First-principles data

| Crystal | Symmetry | Case | Method | Remark | Result |
|---|---|---|---|---|---|
| amorphous HfSiO4 network | - | reaction Si-O + NH3 → Si-NH2 + H-O of one molecule with one Si-O bond, at one 1.59 Å bond between the attacked Si (bonded to 4 O) and the leaving O (bonded to 1 Si and 1 Hf, bond angle 117°), selected for its low transition state | transition-state theory on r²SCAN+rVV10 | not checked against measurements; a learned potential made the glass; other bonds change too; may be several orders of magnitude too high; the search is unsure in glasses with a metal; includes the molecule's move from another atom, where it may react more easily; the attacked bond doesn't fully break; no tunnelling or back reaction | log10 of the rate constant in s⁻¹ from the pre-reaction complex at 25 °C -14.7 |
| ferroelectric Pca2_1 HfO2(001) film sandwiched between Cu(111) electrodes under short-circuit conditions | - | monodomain ferroelectric 8 cation layers thick, fcc Cu strained to be commensurate with it, sharp interfaces, zero of polarization at cubic fluorite | LDA on r²SCAN+rVV10 geometries | the same calculation in HSE06 missed its lab check; the electrode is strained by up to 5.3% | φBp at the interface where P points from the film into the electrode 1.77 eV |
| ordered Mg0.25Zn0.75Se | P-43m | substitutional Sb on the Se site (SbSe), atomically ordered alloy | r²SCAN with HSE06 band edges | this method missed its lab check on levels | zero-phonon transition energy for hole capture by the q = -1 defect 1.34 eV; reorganisation energy λ for hole capture by a centre of charge -1 0.37 eV; mean phonon energy ħω for hole capture at q = -1 26 meV; Huang–Rhys factor S (lower bound, hole capture, q = -1) 14.4; classical energy barrier for hole capture by multiphonon emission at charge -1 0.63 eV; emission FWHM at 300 K for hole capture in charge state -1 0.34 eV |
| substitutional Ru on the Sc sublattice at the L12 Al3Sc Σ11[1-10](113) STGB | - | solute coverage of one atom per 1.11 nm² | PBEsol | not checked against measurements | min E_seg vs. substitutional solute in bulk Al3Sc (E_seg < 0: segregation favored) -1.07 eV |
| bare NiSi(010), in the setting Pnma, whose b is the shortest axis | - | W atom (bonded to 4 N, and to Ni of the surface) of intact adsorbed W(NtBu)2(NMe2)2, coverage 0.44 per nm² | r²SCAN ΔSCF on r²SCAN+rVV10 geometries | not checked against measurements; the thin slab distorts; the surface is metastable, as it has a lower form; partly dissociated, with a bond stretched by over 18%; less sure for a transition metal in a compound | core-level W 4f7/2 binding-energy shift (relative to W bonded to 4 N in gaseous W(NtBu)2(NMe2)2, after adding the adsorbate-free surface's work function) -0.93 eV; initial-state part of the W 4f7/2 shift (relative to W bonded to 4 N in gaseous W(NtBu)2(NMe2)2, after adding the adsorbate-free surface's work function) 2.09 eV; final-state (screening) part of the W 4f7/2 shift (relative to W bonded to 4 N in gaseous W(NtBu)2(NMe2)2, after adding the adsorbate-free surface's work function) -3.02 eV |
| rutile germanium(IV) oxide | P42/mnm | substitutional Cu on the Ge site (CuGe), charge 0, spin 3/2, about Cs symmetry, nucleus: O with 2 Ge at 1.84 to 1.86 Å and 1 Cu at 1.93 Å, 1.93 Å from the atom with the most spin | HSE06 | - | integrated p spin density inside the atomic PAW sphere 0.131 electrons |
| Ta substituting for Al at the coincidence interface of NiAl(110) with O-terminated α-quartz SiO2(0001) | - | one solute atom per 1.74 nm², matched at 15:8 surface cells, rotated by 30°, SiO2 strained by 2.9% and 0.8% | r2SCAN | not checked against measurements; an idealized interface, with no sites tried inside the SiO2; the partner has distorted | min E_seg vs. substitutional solute in bulk NiAl (E_seg < 0: segregation favored) -1.02 eV |
| carbon | Fd-3m | As–C defect pair (As_C–C_i), charge 0, spin 1/2, about Cs symmetry, nucleus: C with 3 C at 1.40 to 1.45 Å and 1 As at 1.81 Å, 1.4 Å from the atom with the most spin | DD-PBE0 on HSE06 geometries | its atoms moved far from the named sites | isotropic HFCC for ¹³C -27.2 MHz; dipolar ¹³C hyperfine coupling constant T (A∥ = a_iso + 2T) -1.43 MHz; integrated spin magnetization in the atom's Voronoi volume 0.002 electrons |
| the reaction CH2CHCH* → CH2CH* + CH* on N/Ti-terminated TiN(100) | - | - | RPBE//rev-vdW-DF2 | not checked against measurements | ΔrE for separately adsorbed species 1.26 eV |
| first intermediate in the aqueous cleavage of the Ge-Ge bond of GeH(GeH3)(OH)-GeH3 (a cluster model of germanium) by water (helped by NH3) | - | 3 further explicit waters, etchant at 1 mol/L, associative path; at this point: adduct | ωB97M-V/SMD//B3LYP-D4 | - | Wiberg index of the scissile Ge–Ge bond to the leaving group 0.95; partial charge on the central Ge from IAO population analysis 0.57 e; IAO atomic charge on the departing Ge atom 0.23 e |
| α-cristobalite SiO2(101) with 4.9 single silanols per nm² | - | band of the symmetric C-H stretch of CH3 bonded to C (mixed with the symmetric C-H stretch of CH2 bonded to C and N; 2 modes per cell) at the reacting site after the step O-H* + SiMe3(NEt2) → O-SiMe2(NEt2)* + CH4, 1.6 nm² cell | rev-vdW-DF2 | such values missed their lab check in r2SCAN+rVV10; the product may have lower forms | intensity-weighted band centre (harmonic) 2943 1/cm |
| CuAl2 | I4/mcm | randomly placed Pd atoms on Cu sites, 11.9 per 100 lattice sites, or 36% of the Cu sites | r²SCAN on PBEsol geometries | - | DOS at EF 0.36 states/(eV atom) |
| bilayer of HfSSe (Se-Hf-S from the bottom) on HfSSe (S-Hf-Se from the bottom) in AbC BcA stacking | - | site order: bottom to top, uppercase = anion | optB86b-vdW | not checked against measurements | Ev vs. top-surface vacuum level -5.822 eV; conduction band minimum relative to the top vacuum level -5.223 eV |
| unsupported (0001) nanosheet of 10 cation layers taken from the wurtzite polymorph of ZnO (P6_3mc) | - | 2×2, +1 O²⁻ on the positive face and −1 O²⁻ on the negative face, per 36 Å² cell | r²SCAN+rVV10 | not checked against measurements; the relaxation didn't fully converge | interlayer spacing between cation layers 1 and 2 (numbered from the positively polarized surface) 2.604 Å; interlayer spacing between cation layers 2 and 3 (numbered from the positively polarized surface) 2.598 Å; interlayer spacing between cation layers 3 and 4 (numbered from the positively polarized surface) 2.606 Å; interlayer spacing between cation layers 4 and 5 (numbered from the positively polarized surface) 2.605 Å; interlayer spacing between cation layers 5 and 6 (numbered from the positively polarized surface) 2.604 Å; interlayer spacing between cation layers 6 and 7 (numbered from the positively polarized surface) 2.606 Å |
| tungsten monocarbide | P-6m2 | free-standing (0001) slab, 0.71 nm thick,, 5 atomic layers thick, W-terminated top and bottom, top side covered with 6.8 ordered H adatoms per nm², current in the [1-100] direction at 300 K | r2SCAN | not checked against measurements | width-normalized ballistic conductance 5.91 G₀/nm; ballistic conductance per unit cross-sectional area 0.645 ×10¹⁵ S/m²; per-area ballistic conductance ratio (G/A)/(G/A)_bulk 2.44; σ/σ_bulk in the constant relaxation time approximation with τ = τ_bulk 1.87; ballistic conductance ratio G/G_clean (same crystallographic direction) 1.26 |
| reaction AlCl3* → AlCl2* + Cl* on Al/Co-terminated CoAl(110) precovered with 6.6 Cl per nm² | - | lateral cell area: 0.91 nm² | optB88-vdW//rev-vdW-DF2 | the same calculation in rev-vdW-DF2 missed its lab check on clean surfaces' barriers; the saddle has no imaginary mode on a rigid slab; the layer rearranges into a higher form than its reference, and a lower one may exist | transition-state destabilisation relative to the clean surface, both energies referenced to the gas (positive = less stable) 1.23 eV |
| gaseous GeH3(NHMe) | - | name: (methylamino)germane | binary-encounter-Bethe (BEB) theory on G0W0 levels//ωB97X-D3(BJ) | not checked against measurements | total EI cross section (10 eV) 0.110 Å²; total EI cross section (12 eV) 0.396 Å²; total EI cross section (15 eV) 1.59 Å²; total EI cross section (20 eV) 4.05 Å²; total EI cross section (30 eV) 7.49 Å²; total EI cross section (50 eV) 10.0 Å² |
| a-InZnO (In:Zn = 2:1) | - | O atom (bonded to 3 In; 3.06 Å from the defect) at an O vacancy holding one H (charge -1; as H on metal; the missing O was bonded to 3 In; nearest metals In at 1.7 Å, In at 1.9 Å, In at 2.2 Å, In at 3.3 Å and In at 3.7 Å) | HSE06 on r²SCAN geometries | such values missed their lab check; a learned potential made the glass; it may ionize in a larger cell; metals trap two of the electrons, and in HSE06 such forms are almost never as stable as charge +1 | ¹⁷O quadrupole coupling constant (C_Q) -4.28 MHz |
| 4H-carborundum | P63mc | C–O defect pair (C_i–O_i), N↑ − N↓ equivalent to 1 μB at q = -1 and 0 μB at q = -2 | HSE06 | - | total mass-weighted distortion ΔQ (-1/-2) 2.94 amu^½ Å; maximum displacement of any atom between the q = -1 and q = -2 geometries 0.45 Å |
| a-HfO2-coated a-In3GaZn2O8 | - | O atom (bonded to 1 H at 0.98 Å, 1 Ga at 2.11 Å, 1 In at 2.24 Å and 1 Hf at 2.33 Å; bonded to the added H; 1.9 Å into the amorphous In3GaZn2O8 from the interface) at N on O's site with added H (charge +5; spin moment 1 μB; 1.8 Å into the amorphous In3GaZn2O8 from the interface) in a stack | PBEsol ΔSCF on HSE06 geometries | atoms' shifts narrowly missed their lab check; one small model of the interface; includes a wider rearrangement of the stack; atoms move off their sites | initial-state part of ΔEB(O 1s) w.r.t. the mean EB of interior sites in amorphous In3GaZn2O8 with the defect absent 1.52 eV; core-hole screening part of the oxygen 1s XPS peak shift from the mean position inside the defect-free amorphous In3GaZn2O8 layer 0.51 eV |
| shorted capacitor of polar (Pca21) Hf0.5Zr0.5O2 (001) on Ti-ended TiN(111) and under Ir(111) | - | 8 cation planes thick, ordered alloy, rock-salt TiN and fcc Ir strained to fit the film, abrupt single-domain model, polarization counted from cubic fluorite, at the bottom electrode | PBEsol with a finer k-mesh on r²SCAN+rVV10 geometries | the same calculation in r2SCAN+rVV10 missed its lab check; the top electrode is strained by up to 6.9%; includes any change in the interface's bonding | Φn(P away from electrode) − Φn(P toward electrode) 0.59 eV |
| OSG (SiCOH) with a Si-CH2-Si to Si-O-Si ratio of 1:3 (Si32C16O48H32 cell) | - | reaction Si-O + H2S → Si-SH + H-O of one molecule with one Si-O bond, one bond selected for low ETS, r = 1.63 Å, θ(Si–O–Si) = 138°, nearest neighbors of attacked Si: 3 O and 1 C, of leaving O: 2 Si | r²SCAN+rVV10 | barely checked against measurements; the glass is a bond-switching model; probably about 0.2 eV too low, to judge by coupled cluster on molecules | barrier height ΔE‡ relative to the infinitely separated molecule and glass 1.48 eV; ETS − E(lowest state of the molecule beside the bond) 1.96 eV |
| sinoite (disilicon dinitride oxide) | - | substitutional Mn on the Si site (MnSi), charge 0, spin 3/2, about C1 symmetry, nucleus: Si with 1 O at 1.62 Å and 3 N at 1.72 to 1.73 Å, 2.97 Å from the atom with the most spin | PBEsol on HSE06 geometries | - | integrated spin magnetization in the atom's Voronoi volume 0.011 electrons |
| single Zn adatom on θ-TaN(0001), with a full layer of NH in the places of the next N | - | - | RPBE | the same calculation in r2SCAN+rVV10 missed its lab check on metal adatoms; the program warned about an electronic state; an idealized termination | adatom adsorption energy, E_ads = E(slab+atom) − E(slab) − E(atom) -0.018 eV |